Computed values

amorphous Si3N4 with 4.3 NH2 and 4.3 NH per nm², carrying the product of N-H* + Mo(NtBu)2(NMe2)2 → N-Mo(NtBu)2(NMe2)* + HNMe2, H2 adsorbed, lateral cell area: 2.33 nm² | transition-state theory on ωB97M-V//r2SCAN+rVV10 (remark: not checked against measurements; one patch of a glass that a learned potential made; the slab has a lower form) | Arrhenius parameter E_a of molecular desorption at 250 °C: 0.02 eV | log10 of the molecular desorption rate constant in s⁻¹ at 150 °C: 12.6 | log10 of the molecular desorption rate constant in s⁻¹ at 250 °C: 12.7 | log10 of the molecular desorption rate constant in s⁻¹ at 350 °C: 12.7 | log10 of the molecular desorption rate constant in s⁻¹ at 450 °C: 12.7
amorphous SiO2 surface bearing 4.1 OH groups per nm², dichlorobis(cyclopentadienyl)hafnium adsorbed on a full inhibitor layer of acetic acid (bound by AcOH + OH* → C2H3O2* + H2O; 3.4 per nm²), less one molecule per cell,, lateral cell area: 1.45 nm² | transition-state theory on r2SCAN+rVV10 (remark: not checked against measurements; one patch of a glass that a learned potential made; the slab has a lower form; with estimated vibrations) | Arrhenius parameter E_a of molecular desorption at 250 °C: 0.84 eV | log10 of the desorption prefactor of the molecularly adsorbed species in s⁻¹ at 250 °C: 17.6 | log10 of the molecular desorption rate constant in s⁻¹ at 150 °C: 7.6 | log10 of the molecular desorption rate constant in s⁻¹ at 250 °C: 9.6 | log10 of the molecular desorption rate constant in s⁻¹ at 350 °C: 10.9
amorphous Al2O3 surface bearing 7.2 OH groups per nm², aniline adsorbed, lateral cell area: 1.11 nm² | transition-state theory on optB88-vdW//r2SCAN+rVV10 (remark: not checked against measurements; one patch of a glass that a learned potential made; the slab has a lower form) | Arrhenius parameter E_a of molecular desorption at 250 °C: 1.39 eV | log10 of the molecular desorption rate constant in s⁻¹ at 150 °C: 1.5 | log10 of the molecular desorption rate constant in s⁻¹ at 250 °C: 4.7 | log10 of the molecular desorption rate constant in s⁻¹ at 350 °C: 6.8 | log10 of the molecular desorption rate constant in s⁻¹ at 450 °C: 8.3
bare W(110) slab, isopropoxodimethylaluminium adsorbed on a full inhibitor layer of acetylacetone (enol) (bound by Hacac → C5H7O2* + ½ H2; 2.7 per nm²), less one molecule per cell,, lateral cell area: 1.48 nm² | transition-state theory on r2SCAN+rVV10 (remark: not checked against measurements; with estimated vibrations) | Arrhenius parameter E_a of molecular desorption at 250 °C: 2.55 eV | log10 of the desorption prefactor of the molecularly adsorbed species in s⁻¹ at 250 °C: 19.9 | log10 of the molecular desorption rate constant in s⁻¹ at 150 °C: -10.5 | log10 of the molecular desorption rate constant in s⁻¹ at 250 °C: -4.6 | log10 of the molecular desorption rate constant in s⁻¹ at 350 °C: -0.7
bare Mo(110) slab, bis(ethylcyclopentadienyl)ruthenium adsorbed on a full inhibitor layer of ethanol (bound by EtOH → C2H5O* + ½ H2; 5.9 per nm²), less one molecule per cell,, lateral cell area: 1.54 nm² | transition-state theory on optB88-vdW//r2SCAN+rVV10 (remark: not checked against measurements; the reference layer relaxed to a lower form; with estimated vibrations) | Arrhenius parameter E_a of molecular desorption at 250 °C: 0.70 eV | log10 of the molecular desorption rate constant in s⁻¹ at 150 °C: 9.9 | log10 of the molecular desorption rate constant in s⁻¹ at 250 °C: 11.5 | log10 of the molecular desorption rate constant in s⁻¹ at 350 °C: 12.6
bare Ru(0001), bis(cyclopentadienyl)ruthenium adsorbed on a full inhibitor layer of pyridine (bound by pyridine → pyridine*; 2.5 per nm²), less one molecule per cell,, 1.57 nm² cell | transition-state theory on rev-vdW-DF2//r2SCAN+rVV10 (remark: not checked against measurements; with estimated vibrations) | Arrhenius parameter E_a of molecular desorption at 250 °C: 0.68 eV | log10 of the molecular desorption rate constant in s⁻¹ at 150 °C: 9.2 | log10 of the molecular desorption rate constant in s⁻¹ at 250 °C: 10.8 | log10 of the molecular desorption rate constant in s⁻¹ at 350 °C: 11.8
amorphous HfO2 surface bearing 6.7 OH groups per nm², (cyclopentadienyl)tris(dimethylamido)hafnium adsorbed on a full inhibitor layer of HCOOH (bound by HCOOH + OH* → CHO2* + H2O; 6.7 per nm²), less one molecule per cell,, lateral cell area: 1.19 nm² | transition-state theory on ωB97M-V//r2SCAN+rVV10 (remark: not checked against measurements; one patch of a glass that a learned potential made; with estimated vibrations) | Arrhenius parameter E_a of molecular desorption at 250 °C: 1.07 eV | log10 of the molecular desorption rate constant in s⁻¹ at 150 °C: 6.3 | log10 of the molecular desorption rate constant in s⁻¹ at 250 °C: 8.8 | log10 of the molecular desorption rate constant in s⁻¹ at 350 °C: 10.4